DFT results

Task: estimate the rSCAN result for GeSi4C (Cm).
Answer: calculated band gap 0.00 eV

Task: estimate the HSE06@PBE result for Cd2SnO4 (Pbam).
Answer: calculated band gap 1.99 eV

Q: What does HSE give for ScTaO4 (scandium orthotantalate) (P21, no. 4)?
A: The calculated band gap is 4.64 eV.

Task: estimate the GGA-PBEsol result for a Sn3SeTe2(11-20) slab (P-3m1, no. 164) (4.4 Å thin film).
Answer: calculated band gap 0.96 eV

Q: What does GGA-PBEsol give for a Fe4Co(10-11) slab (R-3m, no. 166) (4.2 Å thin film) (remark: doubtful)?
A: The calculated band gap is 0.00 eV.

Q: What does HSEsol give for Li3PS4 (lithium tetrathiophosphate) (I-42m, no. 121)?
A: The calculated band gap is 3.87 eV.

Task: estimate the GGA-PBEsol result for Fe2Co3Al (P4/mmm, no. 123).
Answer: calculated band gap 0.00 eV

When bulk SnO2 (rutile, P42/mnm) is measured, the band gap is 3.7 eV (0 K).
Q: What does HSE06@PBE give for a rutile tin(IV) oxide(100) slab (9.5 Å thin film)?
A: The calculated band gap is 3.14 eV.

Task: estimate the LAK result for a GaAl2PAs2(010) slab (Imm2, no. 44) (18.0 Å thin film).
Answer: calculated band gap 1.66 eV

Q: What does HSE give for SnSi5 (P21/m, no. 11)?
A: The calculated band gap is 0.79 eV.

Experimentally, bulk CaO (NaCl type, Fm-3m) has a band gap of 7.0 eV (approximate value).
Task: estimate the HSE06@PBE result for a (001)-oriented surface of CaO (calcia) (19.4 Å thin film).
Answer: calculated band gap 4.33 eV

In the lab, bulk MgCl2 (R-3m) shows a band gap of 9.2 eV.
Task: estimate the GLLB-SC result for a two-dimensional structure of alpha-anhydrous magnesium chloride (R-3m, no. 166) (1-layer slab).
Answer: calculated band gap 10.53 eV

Experimentally, bulk GeO2 (rutile, P42/mnm) has a band gap of 4.68 eV.
Q: What does GGA-PBEsol give for a rutile germanium oxide(101) slab (P42/mnm, no. 136) (9.6 Å thin film)?
A: The calculated band gap is 1.29 eV.

Task: estimate the HSE06@PBE result for a GaAlAs2(110) slab (Pmn21, no. 31) (3.6 Å thin film).
Answer: calculated band gap 0.70 eV

Q: What does r²SCAN give for YInAl4N6 (Cm)?
A: The calculated band gap is 2.82 eV.

Task: estimate the PBE+D3(BJ) result for GaAl2P3 (Imm2, no. 44).
Answer: calculated band gap 1.60 eV